First-principles data

r2SCAN predicts that the (Ga_Zr + Ta_Zr) complex in monoclinic zirconia (charge 0, atom: Ta with 7 O at 1.94 to 2.28 Å, part of the defect) has a net Bader charge on Ta in the ground state of 2.94 e.
r2SCAN gives Al on Hf's site next to Ta on Hf's site in HfZrO4 [Pc] (polar orthorhombic phase, Hf and Zr in alternate (001) planes, charge 0, atom: Ta with 7 O at 1.93 to 2.25 Å, part of the defect) a net Bader charge on Ta in the ground state of 2.94 e.
r2SCAN predicts that vacancy-mediated migration of Ta in ScAl [Pm-3m] (on Al's site, paired with a vacancy of Al) has a Bader charge of Ta in the lowest-energy configuration of -1.28 e, a Ta magnetic moment in the lowest-energy configuration of 0 μB, a relaxation volume Ω_rel of the lowest-energy state of 2.5 Å^3, a shortest Ta-Sc distance in the lowest-energy state of 2.93 angstrom and a shortest Ta-Al distance in the lowest-energy state of 3.23 angstrom.
r2SCAN predicts that interstitial Ta diffusion in NbB2 (niobium diboride) [P6/mmm] has a Bader charge of Ta in the lowest-energy configuration of 0.90 e, a Ta magnetic moment in the lowest-energy configuration of 0 μB, a relaxation volume Ω_rel of the lowest-energy state of 30.0 Å^3, a shortest Ta-B distance in the lowest-energy state of 2.23 angstrom and a shortest Ta-Nb distance in the lowest-energy state of 2.56 angstrom.